First-principles data

Task: estimate the PBE0-D3(BJ)//ωB97X-D3(BJ) result for the gas-phase protolysis Al(CH3CH(CH3)O)(CH3)2 + HBr → Al(CH3)2Br + CH3CH(CH3)OH.
Answer: enthalpy of reaction at 298 K -32.8 kJ/mol

Task: estimate the r²SCAN-D4//ωB97X-D3(BJ) result for the protolytic elimination of HI from SiH$_{2}$I$_{2}$ + H$_{2}$O$_{2}$ to form SiH$_{2}$IOOH in the gas phase.
Answer: enthalpy of reaction at 298 K -14.9 kJ/mol

Q: What does ωB97M-V//ωB97X-D3(BJ) give for the gas-phase ligand exchange WO2Cl2 + Al(N(CH3)2)3 → WO2(N(CH3)2)Cl + Al(N(CH3)2)2Cl (remark: not checked against measurements)?
A: The enthalpy of reaction at 298 K is -73.7 kJ/mol, the Gibbs free energy change for the reaction at 100 °C and 1 bar is -81.3 kJ/mol, the Gibbs free energy change for the reaction at 200 °C and 1 bar is -83.2 kJ/mol, the Gibbs free energy change for the reaction at 300 °C and 1 bar is -85.0 kJ/mol and the Gibbs free energy change for the reaction at 400 °C and 1 bar is -86.9 kJ/mol.

Task: estimate the CCSD(T)//ωB97X-D3(BJ) result for the gas-phase protolysis Ir(CH2CHCHCH2)Cp + CH3OH → Ir(CH2CHCHCH2)(CH3O) + CpH (remark: the same calculation in ωB97M-V missed its lab check on transition metals' reaction enthalpies).
Answer: enthalpy of reaction at 298 K 181.2 kJ/mol

Task: estimate the PBE0-D3(BJ)//ωB97X-D3(BJ) result for the gas-phase ligand exchange Ni(acac)2 + Al(CH3)2Cl → Ni(acac)Cl + Al(acac)(CH3)2 (acac: acetylacetonate) (remark: not checked against measurements; a ground state's spin is unsure).
Answer: enthalpy of reaction at 298 K -64.6 kJ/mol

Q: What does PBE0-D3(BJ)//ωB97X-D3(BJ) give for the gas-phase ligand exchange TiHCpCl2 + BH3 → TiH2CpCl + BH2Cl (remark: not checked against measurements)?
A: The enthalpy of reaction at 298 K is 91.8 kJ/mol.

Task: estimate the PBE0-D3(BJ)//ωB97X-D3(BJ) result for the gas-phase protolysis Cu(dmap)2 + H2O2 → Cu(dmap)(OOH) + Hdmap (Hdmap: 1-dimethylamino-2-propanol, dmap: 1-dimethylamino-2-propoxide) (remark: the same calculation in ωB97M-V missed its lab check on transition metals' reaction enthalpies).
Answer: enthalpy of reaction at 298 K 62.6 kJ/mol

Q: What does PBE0-D3(BJ)//ωB97X-D3(BJ) give for gas-phase protolytic ligand exchange between RuCl4 and (CH3)2NNH2 forming Ru(CH3N(CH3)NH)Cl3 and HCl (remark: the same calculation in ωB97M-V missed its lab check on transition metals' reaction enthalpies; a ground state's spin is unsure)?
A: The enthalpy of reaction at 298 K is -65.2 kJ/mol.

Task: estimate the PW6B95-D3(BJ)//ωB97X-D3(BJ) result for the gas-phase reaction Mo(MeCp)(CO)(NO) + Si(OH)(OSiH3)3 → MoH(OSi(OSiH3)3)(MeCp)(CO)(NO) (second reactant: a molecular model of a lone silanol; surface modeled: silica) (remark: not checked against measurements; the path may end in a higher isomer of the product).
Answer: enthalpy of reaction at 298 K -121.0 kJ/mol

Q: What does ωB97M-V//ωB97X-D3(BJ) give for the gas-phase ligand-exchange reaction TaH$_{2}$Br$_{3}$ + AlH$_{3}$ → TaH$_{3}$Br$_{2}$ + AlH$_{2}$Br (remark: not checked against measurements)?
A: The enthalpy of reaction at 298 K is -14.7 kJ/mol, the Gibbs free energy change for the reaction at 100 °C and 1 bar is -25.3 kJ/mol, the Gibbs free energy change for the reaction at 200 °C and 1 bar is -28.8 kJ/mol, the Gibbs free energy change for the reaction at 300 °C and 1 bar is -32.4 kJ/mol and the Gibbs free energy change for the reaction at 400 °C and 1 bar is -36.0 kJ/mol.

Q: What does CCSD(T)//ωB97X-D3(BJ) give for the gas-phase protolysis AlCl3 + CH3C(O)OH → Al(CH3C(O)O)Cl2 + HCl?
A: The enthalpy of reaction at 298 K is -71.0 kJ/mol.

Task: estimate the r²SCAN-D4//ωB97X-D3(BJ) result for the protolytic elimination of CH$_{4}$ from Si(CH$_{3}$)$_{2}$(OCH$_{3}$)$_{2}$ + CH$_{3}$OH to form Si(CH$_{3}$)(OCH$_{3}$)$_{3}$ in the gas phase.
Answer: enthalpy of reaction at 298 K -118.8 kJ/mol